An O atom (neighbours Zn at 1.90 Å (which has 4 O), Zn at 2.01 Å (4 O), Zn at 2.03 Å (4 O), In at 2.29 Å (5 O); 3.36 Å from the defect) at an O vacancy (charge +2; the missing O was bonded to 2 In and 2 Zn; nearest metals In at 2.1 Å, Zn at 2.4 Å, In at 2.6 Å, Zn at 2.8 Å and Zn at 2.8 Å) in amorphous indium gallium zinc oxide with an atomic ratio of In:Ga:Zn = 5:1:3 was studied in LAK on r2SCAN geometries (remark: such values missed their lab check; a learned potential made the glass; includes a lasting rearrangement of the glass), where its quadrupole coupling C_Q of ¹⁷O equals 4.01 MHz and its field-gradient asymmetry η equals 0.70.
Mo-substituted cubic SrTiO3 (Pm-3m) ([Mo] = 2.1×10²¹ cm⁻³, 12.5% of Ti sites) (neutral dopants in a periodic supercell, undoped r2SCAN lattice parameters, without SOC) was studied in r²SCAN (remark: not checked against measurements; its carriers are neither clearly free nor bound; the conduction band edge is ill-defined), where its shift on doping of the lowest level into which the conduction band edge splits (majority spin) equals -0.749 eV, its spectral weight of the lowest level into which the conduction band edge splits (majority spin) equals 52 %, its shift on doping of the second-lowest level into which the conduction band edge splits (majority spin) equals 0.105 eV and its spectral weight of the second-lowest level into which the conduction band edge splits (majority spin) equals 42 %.
a bilayer of WSiGeN4 (N-Si-N-W-N-Ge-N from the bottom) on WSi2N4 midway between AbBcBbA BcCaCcB and AbBcBbA CaAbAaC stacking (anion positions in capital letters, lowest plane first, strained to remove the lattice mismatch) was studied in optB86b-vdW (remark: not checked against measurements), where its energy relative to AbBcBbA BcCaCcB stacking equals 12.67 meV per unit cell, its interlayer spacing between the facing atomic planes equals 3.077 Å and its electrostatic potential step (vacuum above minus below) equals -541.2 mV.
the reaction Rh(CH2CHCH2)3* → Rh(CH2CHCH2)2(CH2CHCH)* + H* on Rh(111) precovered with 7.6 CO per nm² (1.57 nm² cell) was studied in rev-vdW-DF2 (remark: this method missed its lab check on clean surfaces' barriers; any barrier to entering the layer is left out), where its energy of the transition state relative to the gas-phase reactant equals -1.49 eV.